Calculated properties

Q: What does HISS give for a Ta(Nb) center in Co₅Nb in F4̄3m (1 out of 4) (remark: doubtful: the cells may be in different spin or electronic states, so their differences needn't come from the stated change)?
A: The D(E) averaged from about 0.4 eV below to about 0.4 eV above E_F is 0.392 states/eV per atom, the spin polarization near E_F is -10.57 %, the net spin magnetic moment per cell is 29.68 μB and the largest single-site spin moment (m_max) is 2.014 μB.

Q: What does HSE06 give for a neutral B interstitial in Au3Cu13 in Amm2 (32-atom cell)?
A: The D(E) averaged from about 0.4 eV below to about 0.4 eV above E_F is 0.220 states/eV per atom.